Calculated properties

According to r²SCAN, Tl2BiF5 in Immm has an effective mass of electrons along the crystallographic a axis of 0.34 m₀, an electron effective mass along the b axis of 1.5 m₀ and an electron effective mass along c of 3.0 m₀. At the r2SCAN+U+rVV10 level, CsTlNiBr6 in P312 shows an ab-plane effective electron mass of 1.2 m₀ and an electron effective mass along c of 1.5 m₀. According to r²SCAN, Ca2GeB2O7 in P-42_1m has an ab-plane effective electron mass of 0.50 m₀ and an electron effective mass along c of 0.97 m₀. According to r2SCAN+rVV10, Rb3VO2S2 in Fmm2 has an electron effective mass along the b axis of 1.1 m₀, an effective mass of electrons along the crystallographic a axis of 2.9 m₀ and an electron effective mass along c of 4.9 m₀.